| compound | symmetry | system | method | remark | result |
|---|---|---|---|---|---|
| Zn7NiO8 | R3m | temperature: 300 | Boltzmann equation in r2SCAN+U | without scattering by spins | r2SCAN+U direction-averaged lattice thermal conductivity κ_L at room temperature 3.60 W/(m·K); lattice thermal conductivity along the least conductive direction at room temperature (BTE, r2SCAN+U) 3.46 W/(m·K); ratio of maximum to minimum directional lattice thermal conductivity at room temperature from the Boltzmann transport equation with r2SCAN+U 1.04 |
| Ge2As2Se | Cmc2_1 | - | DFT-HSE06 | - | computed min. direct gap 1.22 eV |
| HfVN3(11-21) slab | P6_3/mmc | - | DFT-r2SCAN | perhaps lowered by a distortion | surface energy γ 1.11 J m⁻² |
| HfTaPS | Imm2 | (001) surface | DFT-r2SCAN | - | surface energy γ 1.59 J m⁻² |
| CaBeGe | P6_3/mmc | - | DFT-r2SCAN | - | atomic volume 19.3 Å³/atom |
| MgCd2Sb2 | P4_2/nmc | temperature: 300 | Boltzmann equation in PET-MAD, on a structure that the potential relaxed and DFT didn't | - | average fractional linewidth Γ/ω at room temperature from the phonon BTE with an ML potential 9.25 % |
| Ag2AuTaTe4 | P-42m | - | r2SCAN+rVV10 | - | magnetic moment per atom 0.00 Bohr magnetons per atom |
| TbOs4B4 | P4_2/n | - | r2SCAN+rVV10 | 4f moments left out | magnetic moment per atom 0.00 Bohr magnetons per atom |